Simulation summary

Within DFT (PBEsol), In<sub>4</sub>GaP<sub>4</sub>As(100) surface (I-4m2) (8.2-Å-thick slab) is found to have an E<sub>surf</sub> of 0.66 J m⁻².

Within DFT-LDA, the (11-20) surface of Ir2Rh7 (P-31m) (4.6 Å film) (remark: doubtful: it includes the strain energy of another functional's geometry) is found to have an E<sub>surf</sub> of 3.21 J m⁻².

Within PET-MAD-S 1.6 (machine-learned potential), the (001) surface of Ta-Ru compound Ta<sub>2</sub>Ru (I4/mmm) (9.7-Å-thick slab) is found to have an E<sub>surf</sub> of 3.99 J m⁻².

The (110) surface of Zr-Mo-Rh compound Zr<sub>5</sub>MoRh<sub>4</sub> (P4/mmm) (9.3-Å-thick slab) was studied in r2SCAN meta-GGA, where its E<sub>surf</sub> equals 1.74 J m⁻².